Within PBE0, Ti2HfPb3O9 [Cm, #8] is found to have a computed smallest direct gap of 4.503 eV.